| Formula | Space group | System | Functional | Remark | Substitutional energy [eV] |
|---|---|---|---|---|---|
| HfSeS | P3m1 | Ga substituting for Hf (site 1 of 2), 1 in 8 | r2SCAN meta-GGA | doubtful: it includes the strain energy of another functional's geometry | 4.58 |
| NbWS2Te2 | P-6m2 | Re substituting for W, 1 in 4 | LAK | doubtful: it includes the strain energy of another functional's geometry | 1.25 |
| CuCrS2 | R3m | As substituting for S (4-fold site), 1 in 14 | PET-OMat-S (machine-learned potential) | - | 1.59 |
| ordered Ge2.5Si0.5N4 | R-3m, #166 | S atom occupying a N lattice site (SN) (next to 4 Ge), 1 in 16 | MACE-MPA-0 (machine-learned potential) | - | 3.06 |